| formula | symmetry | system | functional | remark | result |
|---|---|---|---|---|---|
| α-aluminum oxide | R-3c | C replacing Al (C_Al), charge -1, no free-carrier scattering, 1e20 defects/cm³ | PBEsol (partly with r2SCAN force constants) + T-matrix and Boltzmann transport | the same calculation in r2SCAN missed its lab check on dopants that give free carriers; the defect's scattering is probably a little low | average phonon-defect scattering rate at 2 THz due to force-constant changes only 0.98 ns⁻¹; average phonon-defect scattering rate at 3 THz due to force-constant changes only 5.9 ns⁻¹; average phonon-defect scattering rate at 4 THz due to force-constant changes only 30 ns⁻¹; average phonon-defect scattering rate at 6 THz due to force-constant changes only 210 ns⁻¹; average phonon-defect scattering rate at 8 THz due to force-constant changes only 160 ns⁻¹; average phonon-defect scattering rate at 12 THz due to force-constant changes only 190 ns⁻¹ |
| ZnInGaO4 (indium gallium zinc oxide) | R3m | Fe replacing In (Fe_In), ordered model, charge +2, 3 unpaired electrons, no free-carrier scattering, 1e20 defects/cm³ | HSE06 (partly with r2SCAN force constants) + T-matrix and Boltzmann transport | the same calculation in r2SCAN missed its lab check on dopants that give free carriers; the defect's scattering is probably a little low; leaves out scattering by the defect's spin or reorientation; the change in the bonds probably reaches beyond the atoms calculated; the real, disordered material conducts heat much less well | average phonon-defect scattering rate at 1 THz due to force-constant changes only 0.54 ns⁻¹; average phonon-defect scattering rate at 1.5 THz due to force-constant changes only 2.9 ns⁻¹; average phonon-defect scattering rate at 2 THz due to force-constant changes only 9.3 ns⁻¹ |